{"formula": "MoO3 (molybdenum trioxide)", "sg": "No. 9", "case": "H in an interstitial position (H_i)", "xc": "the study of a defect in HSE06 (with r²SCAN's lattice and size correction)", "interstitial H donor level below the CBM (HSE06) [eV]": 1.02, "defect acceptor ionization energy E_A − E_V calculated with HSE06 [eV]": 3.89, "HSE06 ionization energy of the deepest defect level, measured from the nearer band edge [eV]": 1.02, "HSE06 formation energy of H_i⁺ at the VBM (H2 gas reference) [eV]": -2.95}